Computed values

SiH2I2 adsorbed on Si-terminated IrSi(011) (axes b < a < c) precovered with 4.4 PF3 per nm², 1.57 nm² cell / rev-vdW-DF2 / adsorbate I–Si bond length: 2.45 Å / adsorbate Si–H bond length: 1.49 Å
amorphous In-Zn mixed oxide with a molar In-to-Zn ratio of 1:2, Zn atom (bonded to 4 O at 1.87 to 2.13 Å), pristine structure from quench run 6 / r2SCAN with semicore states (remark: such values missed their lab check; a learned potential made the glass) / QCC C_Q for Zn-67: -26.9 MHz
ordered Ga0.875Al0.125As (F-43m), Gd substitutional on Ga (Gd_Ga), ordered alloy, 24g, As×4 at 2.46 Å on average / DD-RSH-CAM / only stable charge state q: 0.00 e
OH-terminated α-cristobalite SiO2(101) bearing 4.9 single Si–OH groups per square nanometer, C atom (in a molecule with no bond to the surface; bonded to H, 2 C and Ir; one of 8 alike) of intact adsorbed (1,3-cyclohexadiene)(methylcyclopentadienyl)iridium, areal coverage of 0.61 per square nanometer / r2SCAN ΔSCF on r2SCAN+rVV10 geometries (remark: not checked against measurements) / core-level C 1s binding-energy shift (relative to C bonded to H, 2 C and Ir in gaseous Ir(MeCp)(chd), a mean over 8 such atoms): 0.06 eV / initial-state part of the C 1s shift (relative to C bonded to H, 2 C and Ir in gaseous Ir(MeCp)(chd), a mean over 8 such atoms): 0.65 eV / final-state (screening) part of the C 1s shift (relative to C bonded to H, 2 C and Ir in gaseous Ir(MeCp)(chd), a mean over 8 such atoms): -0.59 eV
Cl-adsorbed AlN(10-10) (θ = 13.0 Cl/nm², initially adsorbate-free surface), simulation cell with a 0.93 nm² cross-section parallel to the surface / r2SCAN+rVV10 (remark: a rebuilt layer, which a real surface needn't reach; from a provisional projection) / ICOHP_avg,after of retained N–Al back bonds for surface N coordinated by 1 added Cl: -5.24 eV
a-InGaZnO4 (6.9 OH/nm²), band of the Ga-O stretch of O bonded to Ga, In and Zn (mixed with the Zn-O stretch of O bonded to two Ga and two Zn; one mode per cell) at the reacting site after the step O-H* + ZnEt2 → O-ZnEt* + C2H6, cell covering 1.2 square nanometres / r2SCAN+rVV10 (remark: one small patch, and a learned potential made the glass; noisy force constants; the product may have lower forms; less sure, as it couples to atoms that were held) / relative weight of the specified vibration in the band: 31 %
bare Rh(111), ordered monolayer of the thiol C12H23F3S (R-SH → RS* + ½ H2, R = 12,12,12-trifluorododecyl), 3.22 molecules per nm², 1 per cell / rev-vdW-DF2 (remark: not checked against measurements) / grafting energy per molecule from the vapour onto the ungrafted surface (favourable when negative): -3.01 eV / energy change per unit area on reaction of the gas with the uncoated surface (negative if energy is released): -9.7 eV/nm² / substrate workfunction (WF) before SAM deposition: 5.46 eV
single interstitial Ti atom in a-In2O3, in charge state +4, mean value across supercells / HSE06 on r2SCAN geometries (remark: not checked against measurements; a learned potential made the glass; may be too low, as a lower state was found; a lower path may be missing) / migration barrier over 10 Å from the lowest-energy site: 2.92 eV
bare copper (111) substrate, band of the rock of CH3 bonded to Si (the 3rd highest in wavenumber of 3 such; one mode per cell) at the reacting site after the step SiMe3(NMe2) → SiMe3* + NMe2*, cell covering 0.9 square nanometres / rev-vdW-DF2 (remark: not checked against measurements; the product may have lower forms) / IR intensity per cell with the field normal to the surface: 0.0 km/mol
molybdenum phosphide (MoP) (P-6m2), Bi diffusing by the vacancy mechanism, P-site substitutional–vacancy pair, vacancy also on the P site / PBEsol on r2SCAN geometries (remark: not checked against measurements; activation energies built on it missed their lab check) / migration barrier within the (001) plane: 2.56 eV / upper limit on the migration energy for diffusion in all three dimensions: 3.91 eV / maximum saddle-point energy of the dopant-moving jumps, with the lowest dopant–vacancy pair as zero: 2.56 eV
single Rh adatom on one-layer WS2 / transition-state theory on rev-vdW-DF2 with r2SCAN+rVV10's prefactor (remark: the same calculation in r2SCAN+rVV10 missed its lab check on barriers) / hop frequency per pathway in the easiest direction at 25 °C: 0.13 s⁻¹ / hop frequency per pathway in the easiest direction at 100 °C: 72 s⁻¹ / hop frequency per pathway in the easiest direction at 250 °C: 98000 s⁻¹ / hop frequency per pathway in the easiest direction at 400 °C: 5.4e+06 s⁻¹
the aqueous cleavage of the Hf-O bond of Hf(OH)3-OZr(OH)3 (a cluster model of doped or mixed HfO2) by acid hydrolysis with H3O⁺, 3 further explicit waters, etchant at 1 mol/L, hydrolysis / ωB97M-V/SMD//B3LYP-D4 (remark: this method missed its lab check; the change with temperature is unreliable; a lower path may exist; the metal has fewer neighbors than in many solids, so may react far more easily than its film; the metal may hold too few waters; ωB97M-V's barriers on metals are below measured ones; forms with a further bridge, which can be much lower, were left out) / maximum Gibbs energy rise from the reactants or any minimum to a later transition state at 80 °C: 69.8 kJ/mol / log10 of the Eyring rate constant per bond (s⁻¹) at 80 °C and 1 M etchant: 2.5 / maximum Gibbs energy rise from the reactants or any minimum to a later transition state at 160 °C: 73.0 kJ/mol / log10 of the Eyring rate constant per bond (s⁻¹) at 160 °C and 1 M etchant: 4.1
single interstitial Rh atom in a-Zn2SiO4, in charge state +1, mean value across supercells / PBEsol on r2SCAN geometries (remark: not checked against measurements; a learned potential made the glass; a lower path may be missing) / migration barrier over 10 Å from the lowest-energy site: 2.58 eV
Te-doped AlSb (F-43m, 2.7×10²⁰ cm⁻³, 1.56% of Sb sites substituted), periodic impurity array (q = 0), undoped r2SCAN+rVV10 latt. params., w/o SOC / DFT-r2SCAN (remark: not checked against measurements) / penetration of the Fermi level into the rigid conduction band of the undoped host filled with as many electrons: 0.114 eV / rigid-band DOS at EF of the host at the same n-type carrier concentration: 3.5e+21 per eV per cm³
fluorine-passivated Si(100)-2×1 surface with one fluorine atom on each dimer atom, etch step (*Si)2(*SiF)SiF + Cl2(g) → (*Si)2SiClF + *SiClF (Cl2 breaking the Si-Si dimer bond), computational cell spanning 1.18 nm² in the surface plane / r2SCAN+rVV10 (remark: its k-points omit Γ, so the gap may be too wide) / E_HOMO − E_vac of the slab before reaction: -6.77 eV / E_LUMO (slab, before reaction, vs. vacuum): -5.34 eV
a single Mn adatom on Ag(100) / r2SCAN+rVV10 (remark: this method missed its lab check on barriers) / activation energy for adatom hopping along the easiest direction: 0.474 eV / adatom–surface atom exchange barrier, Eex: 0.595 eV
Ge_Ti in Ti(0001) (site depth 4.5 Å) / rev-vdW-DF2 (remark: this method missed its lab check on pure metals; magnetic, but relaxed without spin) / substitutional energy of Ge at the Ti site (μ_Ge and μ_Ti from the pure solids): -1.63 eV
amorphous In-Ga oxide (In:Ga = 1:1), H atom (neighbours In at 1.73 Å (which has 4 O); nearest O at 2.60 and 2.72 Å) at an O vacancy holding two H (charge 0; as two H on metals; the missing O was bonded to 2 In and 1 Ga; nearest metals Ga at 1.7 Å, In at 2.2 Å, In at 2.2 Å, In at 3.6 Å and Ga at 3.7 Å) / HSE06 on r2SCAN geometries (remark: such values missed their lab check, which had only other elements; a learned potential made the glass) / ²H C_Q: 0.060 MHz / ηQ: 0.14
amorphous Ga-Zn oxide (Ga:Zn = 1:5), O atom (neighbours Ga at 1.87 Å (which has 4 O), Zn at 1.91 Å (3 O), Zn at 2.07 Å (4 O), Zn at 2.10 Å (4 O); 2.84 Å from the defect) at an O vacancy (charge +2; the missing O was bonded to 4 Zn; nearest metals Zn at 1.9 Å, Zn at 2.4 Å, Zn at 2.7 Å, Zn at 2.8 Å and Ga at 3.1 Å), 1 eV broadening, energy scale calibrated to ZnO's measured peak / LAK with a full core hole on r2SCAN geometries (remark: not checked against measurements; a learned potential made the glass; includes a lasting rearrangement of the glass) / O K-edge σ_abs at peak 1 of 2: 0.93 Mb / peak absorption cross section at the oxygen K edge (2nd peak out of 2): 1.09 Mb
amorphous In-Zn mixed oxide with a molar In-to-Zn ratio of 1:3, In atom (bonded to 5 O; 3.80 Å from the defect) at an O vacancy with one H 3.5 Å away (charge -1; as H on metal; the missing O was bonded to 1 In and 3 Zn; the metals nearest to the vacant site are Zn at 1.5 Å, Zn at 2.0 Å, Zn at 2.1 Å, In at 2.1 Å and In at 3.5 Å) / LAK on r2SCAN geometries (remark: such values missed their lab check, which had only other elements; a learned potential made the glass; it may ionize in a larger cell; metals trap two of the electrons, and in HSE06 such forms are almost never as stable as charge +1) / quadrupole coupling constant C_Q of ¹¹⁵In: 227 MHz
3C-silicon carbide (F-43m), Sc substitutional on Si (Sc_Si), μ_tot(q = +1) = 0 μB, μ_tot(q = 0) = 1 μB / DFT-HSE06 (remark: the spin is unsure; may be a broken-symmetry spin state) / total mass-weighted distortion ΔQ (+1/0): 1.19 amu^½ Å / ΔR_max between charge states +1 and 0: 0.17 Å
first intermediate in the aqueous cleavage of the Si-N bond of SiF3-N(SiH3)2 (a cluster model of silicon nitride) by F⁻, 2 further explicit waters, etchant at 1 mol/L, associative path; at this point: adduct / ωB97M-V/SMD//B3LYP-D4 / bond order (Wiberg) of the Si–N linkage to the departing fragment: 0.74 / net atomic charge of the silicon centre from intrinsic atomic orbitals: 1.99 e / q_IAO(leaving N): -1.33 e
cubic ZnS (F-43m) with a 3.12% Ga fraction on the Zn sublattice (8.0×10²⁰ cm⁻³), periodically doped with neutral impurities, r2SCAN cell parameters from before doping, excluding SOC / TASK on r2SCAN geometries (remark: not checked against measurements; the conduction band edge is ill-defined) / doping-induced shift of the lowest level of the split conduction band edge (minority spin): -0.321 eV / minority-spin spectral weight of the lowest CBM sublevel: 53 % / dopant-induced shift ΔE of the second-lowest sublevel of the minority-spin conduction-band edge: 0.227 eV / minority-spin spectral weight of the second-lowest CBM sublevel: 45 %
SiH2I2 adsorbed on hydroxylated wurtzite ZnO(0001) with 5.6 bridging OH per nm², molecular adsorption, coverage 0.92 nm⁻² / r2SCAN+rVV10 (remark: not checked against measurements; the slab has an unscreened polarization field; at best metastable, as a reacted form is lower in r2SCAN+rVV10; a bond of the surface opens) / Ead (negative values indicate attraction to the surface): -1.76 eV
Y/V co-substituted Pca2₁ HfO2 (Y on 9.38% of cation sites, V on 9.38% of cation sites), no applied stress, one quasirandom Hf26Y3V3O64 supercell, single-domain homogeneous reversal, Pbcm-mediated, O crossing from one side of the cation planes to the other / HSE06 on r2SCAN+rVV10 geometries (remark: not checked against measurements) / ΔEsw (switching barrier): 159.7 meV per formula unit
(0001) surface of β-Si3N4 terminated by NH2 (6.0 nm⁻²) and NH (6.0 nm⁻²), etch step (*N)2SiF2 + HCl(g) + NH3(g) → (*N)SiClF2 + *NH + NH3(g) (HCl breaking the Si-N back bond, with NH3 as the proton's relay; once the site has reacted with 1 HF; the site also has a dative bond to *NH2), computational cell spanning 1.50 nm² in the surface plane / HSE06-D3(BJ)//r2SCAN+rVV10 (remark: r2SCAN+rVV10 missed its lab check on barriers; a higher saddle may lie on the way; other bonds change too; the saddle covers only a later part of the step) / energy barrier from the adsorbed reactants to the transition state: 2.83 eV / E(TS) − E(separated reactants): 1.17 eV
amorphous Ga-Zn mixed oxide with a molar Ga-to-Zn ratio of 1:2, Zn atom (bonded to 4 O; 3.80 Å from the defect) at an O vacancy holding two H (charge +2; as one H on metal and a hydroxyl; the missing O was bonded to 1 Ga and 3 Zn; nearest metals Ga at 1.7 Å, Zn at 2.3 Å, Zn at 2.8 Å, Zn at 3.0 Å and Zn at 3.4 Å) / LAK on r2SCAN geometries (remark: such values missed their lab check; a learned potential made the glass) / QCC C_Q for Zn-67: -17.7 MHz
joint attack of aqueous H3PO4 and H3O⁺ on cluster-modeled low-k organosilicate (Si(CH3)2(OH)-OSiH3) with Si-O bond rupture, 3 additional explicit water molecules, 1 M preassociated etchant, direct pathway without adduct formation / LC-ωPBE-D3(BJ)/SMD//B3LYP-D4 (remark: this method missed its lab check) / reactant-complex free energy at 25 °C, referenced to the free reactants: 16.6 kJ/mol / relative free energy of the TS (Si-O formation, Si-O cleavage and 2 H transfers, separated reactants = 0, 25 °C): 85.1 kJ/mol / Gibbs free energy of the product complex relative to the separated reactants at 25 °C: 26.5 kJ/mol
monoclinic hafnium oxide, Ta–Y defect pair (Ta_Hf–Y_Hf), charge +1, spin 1/2, about C1 symmetry, nucleus: O with 1 Ta at 1.90 Å, 1 Hf at 2.18 Å and 1 Y at 2.21 Å, 2.88 Å from the atom with the most spin / DFT-HSE06 / atomic p spin population ρp (PAW sphere): 0.016 electrons
amorphous In-Zn mixed oxide with a molar In-to-Zn ratio of 5:1, O atom (neighbours Zn at 2.00 Å (which has 4 O), In at 2.11 Å (5 O), In at 2.19 Å (6 O), In at 2.41 Å (5 O); 3.24 Å from the defect) at an O vacancy (charge 0; the missing O was bonded to 3 In; nearest metals In at 1.7 Å, In at 1.8 Å, In at 2.1 Å, In at 3.5 Å and In at 3.8 Å) / r2SCAN with half a core hole (remark: such values missed their lab check; a learned potential made the glass; it may ionize in a larger cell) / shift in the O K-edge absorption threshold with respect to the same atom without the defect: -0.07 eV / O K-edge absorption centroid shift relative to the same atom without the defect: -0.04 eV
aqueous-phase Ge–F scission of Ge(OH)3-F by HF, with 3 extra explicit water molecules and 1 M etchant, via an associative route / ωB97M-V/C-PCM//B3LYP-D4 (remark: this method missed its lab check) / reactant-complex free energy at 25 °C, referenced to the free reactants: 19.5 kJ/mol / ΔG_TS1 referenced to the separate reactants (Ge–F bond making and H transfer, T = 25 °C): 25.4 kJ/mol / ΔG of the adduct intermediate with respect to the separate reactants at 25 °C: 4.9 kJ/mol / ΔG(separated reactants → TS2) for Ge–F bond cleavage with transfer of hydrogen at 25 °C: 24.3 kJ/mol / Gibbs free energy of the product complex relative to the separated reactants at 25 °C: 19.6 kJ/mol
amorphous form of In2O3, O atom (of a hydroxyl; neighbours In at 2.21 Å (which has 6 O), In at 2.24 Å (6 O), In at 2.25 Å (6 O); H at 0.969 Å; 0.97 Å from the defect) at two interstitial H from a split H2 (charge 0; as one H on metal and a hydroxyl; the metals nearest to either H are In at 1.7 Å, In at 2.7 Å, In at 2.8 Å, In at 2.9 Å and In at 3.2 Å) / DFT-r2SCAN (remark: not checked against measurements; a learned potential made the glass; includes a lasting rearrangement of the glass; with the core hole its sign may differ) / initial-state contribution to the O 1s binding energy shift from the average over O atoms in the defect-free film: 1.17 eV / initial-state O 1s core-level binding energy shift relative to the same atom in the defect-free structure: 1.37 eV